* Cs2MgHF3 (Immm): r2SCAN unsigned quadrupole coupling constant (QCC) of Mg 9.05 MHz, highest pure quadrupole resonance frequency of magnesium 2.66 MHz, Vzz(H) 0.34 ×10²¹ V/m², H quadrupolar asymmetry parameter ηQ 0.04, unsigned quadrupole coupling constant (QCC) of H 0.024 MHz, highest pure quadrupole resonance frequency of hydrogen 0.018 MHz
* LaNiSb3 (Pbcm): r2SCAN color coordinate L* 76, a* 0.00, b* coordinate in CIELAB colour space 4, colour coordinate C* (CIELAB) 4
* La3In2Al4 (C2/m, No. 12): r2SCAN average volume of lanthanum atoms by Bader partitioning 25.6 Å^3, average volume of indium atoms by Bader partitioning 36.2 Å^3, average volume of aluminum atoms by Bader partitioning 23.4 Å^3
* Y2Ni12P7 (P-6, No. 174): r2SCAN 450 nm reflectance 40 %, 550 nm reflectance 46 %, 633 nm reflectance 49 %, 650 nm reflectance 49 %
* Ba4PtCu3 (Pmm2): r2SCAN calculated band gap with SOC 0.00 eV
* KMnHfS3 (Cmcm, No. 63): r2SCAN net magnetization 0.67 μB/atom
* BaCu4Se3 (Cmcm, No. 63): r2SCAN calculated smallest direct band-gap energy Eg,dir 0.33 eV
* Li5Zn2Al2 (P-3m1, No. 164): r2SCAN ε1 at 633 nm -5.0, imaginary permittivity ε″ at 633 nm 5.7
* Y4AgGa3 (P4/mmm, No. 123): r2SCAN DOS at EF 0.51 per eV per atom
* Na3Tl2NbSe6 (C2/m): r²SCAN+rVV10 interband part of Im ε(ω) at a photon energy of 0.5 eV 68, interband part of Im ε(ω) at a photon energy of 0.75 eV 11, interband part of Im ε(ω) at a photon energy of 1 eV 5.7, interband part of Im ε(ω) at a photon energy of 1.25 eV 6.2, interband part of Im ε(ω) at a photon energy of 1.5 eV 5.3, interband part of Im ε(ω) at a photon energy of 2 eV 5.5
* Zr6ON (P-31c): r2SCAN volume per atom 18.1 Å³ per atom
* Sc4C (P-3m1, No. 164): r2SCAN minimum scandium–carbon bond distance d_min 2.26 Å, nearest-neighbour Sc–Sc distance 3.11 Å
* Na3NpO4 (Fmmm, No. 69): r2SCAN DOS effective mass md* of the conduction band 14 m₀, conduction-band effective DOS at 300 K 1.4e+21 cm^-3, separation between the lowest conduction band and the next one of the same spin 0.06 eV, effective mass (holes) 8.8 m₀, hole DOS mass mdh 13 m₀, valence-band effective DOS at 300 K 1.2e+21 cm^-3
* SnTe2S6 (C2/m, No. 12): r²SCAN+rVV10 m*h (25° off [101]) 0.66 m₀, m*h,b 0.94 m₀, m*h (16° off [10−1]) 3.2 m₀
* Nb2CoP (P21/m, No. 11): r2SCAN niobium 4d density of states at the Fermi energy per eV per niobium atom 0.55, cobalt 3d density of states at the Fermi energy per eV per cobalt atom 0.80, phosphorus 3p density of states at the Fermi energy per eV per phosphorus atom 0.082
* Ba3Al11 (Immm, No. 71): r2SCAN ρλ along the worst axis 25.6 ×10⁻¹⁶ Ω m²